Computed values

compound	space group	system	functional	mean electron effective mass [electron masses]
Mg2O4Si	P-3m1	under biaxial strain of -0.8% in the (0001) plane	MS2	0.40